Computed values

formula  system  theory  remark  ⁶⁷Zn NQCC (C_Q) [MHz]
low-density amorphous InGaZnO4 (4.75 g/cm³)  Zn atom (bonded to 4 O at 1.95 to 2.07 Å), quenched structure 3, no defects  HSE06 on r²SCAN geometries  such values missed their lab check; a learned potential made the glass  19.1